Within GGA-PBEsol, NbGeCSi in P3m1 (on the lattice of TiGeCSi) is found to have an avg. NN distance rNN of 2.071 angstrom and an average of the 3 shortest interatomic distances from the Nb site of 2.100 angstrom. Within GGA-PBEsol, TaAl3 in Cmmm (on the lattice of TaW3) is found to have an avg. NN distance rNN of 2.735 angstrom and an average of the 8 shortest interatomic distances from the Al site of 2.761 angstrom. monoclinic SnZnS2 in Pm (+2% uniaxial strain along [100], other dimensions held) was studied in rVV10, where its avg. NN distance rNN equals 2.397 angstrom, its minimum distance from Sn to its nearest neighbors equals 2.678 angstrom and its first-shell Sn bond distance (max.) equals 2.698 angstrom. Within GGA-PBEsol, hexagonal FeCo in P-6m2 (on the lattice of TiCo) is found to have an avg. NN distance rNN of 2.486 angstrom and an average of the 6 shortest interatomic distances from the Fe site of 2.486 angstrom. Within GGA-PBEsol, monoclinic Na6SiWO8 in P2 (+1% biaxial strain in the (100) plane, other dimensions held) is found to have an avg. NN distance rNN of 1.959 angstrom, a minimum distance from W to its nearest neighbors of 1.853 angstrom and a first-shell W bond distance (max.) of 1.878 angstrom. Within GGA-PBEsol, cubic RuSi2 in Fm-3m (on the lattice of CoSi2) is found to have an avg. NN distance rNN of 2.300 angstrom and an average of the 8 shortest interatomic distances from the Ru site of 2.300 angstrom. orthorhombic Ga4AlP5 in Imm2 (-1.5% biaxial strain in the (010) plane, other dimensions held) was studied in GGA-PBE, where its avg. NN distance rNN equals 2.355 angstrom, its minimum distance from Al to its nearest neighbors equals 2.351 angstrom and its first-shell Al bond distance (max.) equals 2.363 angstrom. hexagonal TiGe in P63mc (on the lattice of SnGe) was studied in GGA-PBE, where its avg. NN distance rNN equals 2.673 angstrom and its average of the 4 shortest interatomic distances from the Ti site equals 2.690 angstrom. Within GGA-PBE, Ga2AlAs2Sb in Cm (+0.75% shear strain between [001] and [010]) is found to have an avg. NN distance rNN of 2.522 angstrom, a minimum distance from Al to its nearest neighbors of 2.481 angstrom and a first-shell Al bond distance (max.) of 2.683 angstrom. Within GGA-PBEsol, a freestanding sheet of ZrSe2 (zirconium(IV) selenide) (-2.4% uniaxial strain along a shortest lattice vector) is found to have an avg. NN distance rNN of 2.662 angstrom, a z_max − z_min of the atomic positions of 3.190 angstrom, a minimum distance from Zr to its nearest neighbors of 2.662 angstrom, a first-shell Zr bond distance (max.) of 2.679 angstrom and a lateral strain ε_lat (in-plane) of 0.490 %. orthorhombic Pt2GeSi in Pmc21 (+1.6% uniaxial strain along [100], other dimensions held) was studied in GGA-PBEsol, where its avg. NN distance rNN equals 2.443 angstrom, its minimum distance from Pt to its nearest neighbors equals 2.402 angstrom and its first-shell Pt bond distance (max.) equals 2.962 angstrom. A freestanding sheet of Hf3NbSe8 was studied in GGA-PBEsol, where its avg. NN distance rNN equals 2.622 angstrom, its z_max − z_min of the atomic positions equals 3.220 angstrom, its unit-cell parameter a equals 7.260 angstrom and its average of the 6 shortest interatomic distances from the Nb site equals 2.607 angstrom. Within GGA-PBE, tetragonal LaTaO4 (lanthanum orthotantalate) in P-4m2 (on the lattice of LuTaO4) is found to have an avg. NN distance rNN of 2.140 angstrom and an average of the 4 shortest interatomic distances from the La site of 2.290 angstrom. Within GGA-PBEsol, trigonal Pb2MgS2Se in P-3m1 (+3% biaxial strain in the (0001) plane, other dimensions held) is found to have an avg. NN distance rNN of 2.889 angstrom, a minimum distance from Pb to its nearest neighbors of 3.003 angstrom and a first-shell Pb bond distance (max.) of 3.048 angstrom. tetragonal SnO2 (tin(IV) oxide) in P42/mnm (on the lattice of RuO2) was studied in GGA-PBE, where its avg. NN distance rNN equals 1.950 angstrom and its average of the 6 shortest interatomic distances from the Sn site equals 1.983 angstrom. Within GGA-PBE, a freestanding sheet of GeBiSbSe4 is found to have an avg. NN distance rNN of 2.725 angstrom, a z_max − z_min of the atomic positions of 10.35 angstrom, a unit-cell parameter a of 4.087 angstrom, a unit cell dimension b of 7.178 angstrom and a mean distance between the Se site and its first-shell neighbors of 2.940 angstrom. Within GGA-PBEsol, Ti2CuAl in Pmmm (on the lattice of Mn2CuAl) is found to have an avg. NN distance rNN of 2.556 angstrom and an average of the 12 shortest interatomic distances from the Ti site of 2.599 angstrom. Within GGA-PBEsol, Ba2CoSi2O7 in P-421m (+4.5% shear strain between [110] and [001]) is found to have an avg. NN distance rNN of 1.830 angstrom, a minimum distance from Si to its nearest neighbors of 1.612 angstrom and a first-shell Si bond distance (max.) of 1.680 angstrom. A freestanding sheet of MoSe2 (molybdenum(IV) selenide) (+2% biaxial strain in its plane) was studied in GGA-PBEsol, where its avg. NN distance rNN equals 2.529 angstrom, its z_max − z_min of the atomic positions equals 3.283 angstrom, its minimum distance from Se to its nearest neighbors equals 2.529 angstrom and its first-shell Se bond distance (max.) equals 2.529 angstrom. triclinic HgV2P4O14 in P-1 (-3% biaxial strain in the (010) plane, other dimensions held) was studied in r2SCAN meta-GGA, where its avg. NN distance rNN equals 1.586 angstrom, its minimum distance from V to its nearest neighbors equals 1.911 angstrom and its first-shell V bond distance (max.) equals 2.063 angstrom. Within DFT-LDA, cubic MnHg in Pm-3m (on the lattice of MnPd) is found to have an avg. NN distance rNN of 2.600 angstrom and an average of the 8 shortest interatomic distances from the Hg site of 2.600 angstrom. zinc-blende CdTe in F-43m (+1% uniaxial strain along [111], other dimensions held) was studied in GGA-PBEsol, where its avg. NN distance rNN equals 2.820 angstrom, its minimum distance from Te to its nearest neighbors equals 2.820 angstrom and its first-shell Te bond distance (max.) equals 2.825 angstrom. A sheet of ZrPb3S8 was studied in GGA-PBE, where its avg. NN distance rNN equals 2.647 angstrom, its z_max − z_min of the atomic positions equals 3.138 angstrom, its unit-cell parameter a equals 3.784 angstrom, its unit cell dimension b equals 13.33 angstrom and its average of the 6 shortest interatomic distances from the Pb site equals 2.701 angstrom. Within GGA-PBEsol, In3Al3P4As2 in Cm (+1.6% biaxial strain in the (010) plane, other dimensions held) is found to have an avg. NN distance rNN of 2.453 angstrom, a minimum distance from P to its nearest neighbors of 2.387 angstrom and a first-shell P bond distance (max.) of 2.607 angstrom. tetragonal PbBiGaTe4 in I-4m2 (on the lattice of PbBiSbTe4) was studied in r2SCAN meta-GGA, where its avg. NN distance rNN equals 2.967 angstrom and its average of the 6 shortest interatomic distances from the Ga site equals 3.012 angstrom. trigonal GeBi4Te7 in P-3m1 (+6.75% shear strain between [11-20] and [1-100]) was studied in rev-vdW-DF2, where its avg. NN distance rNN equals 3.045 angstrom, its minimum distance from Ge to its nearest neighbors equals 2.974 angstrom and its first-shell Ge bond distance (max.) equals 3.075 angstrom. Within PBE+D3(BJ), orthorhombic WMo3S8 in Imm2 (-1.5% biaxial strain in the (010) plane, other dimensions held) is found to have an avg. NN distance rNN of 2.391 angstrom, a minimum distance from Mo to its nearest neighbors of 2.389 angstrom and a first-shell Mo bond distance (max.) of 2.395 angstrom. Within GGA-PBE, orthorhombic WHfO4 in Pmn21 (on the lattice of WTiO4) is found to have an avg. NN distance rNN of 1.972 angstrom and an average of the 6 shortest interatomic distances from the Hf site of 2.025 angstrom. Within GGA-PBEsol, monoclinic VNb2CN2 in C2 (on the lattice of TaNb2CN2) is found to have an avg. NN distance rNN of 2.207 angstrom and an average of the 6 shortest interatomic distances from the V site of 2.222 angstrom. monoclinic Ba2H6CoO6 in P21/c (+3.6% biaxial strain in the (010) plane, other dimensions held) was studied in GGA-PBE, where its avg. NN distance rNN equals 1.276 angstrom, its minimum distance from Co to its nearest neighbors equals 2.054 angstrom and its first-shell Co bond distance (max.) equals 2.148 angstrom. Within GGA-PBEsol, tetragonal SrCo2As2 in I4/mmm (+2.25% shear strain between [001] and [110]) is found to have an avg. NN distance rNN of 2.476 angstrom, a minimum distance from Co to its nearest neighbors of 2.302 angstrom and a first-shell Co bond distance (max.) of 2.309 angstrom. Hf2ZrTiS8 in P2/m (+1.12% shear strain between [010] and [001]) was studied in PBE+D3(BJ), where its avg. NN distance rNN equals 2.497 angstrom, its minimum distance from S to its nearest neighbors equals 2.447 angstrom and its first-shell S bond distance (max.) equals 2.544 angstrom.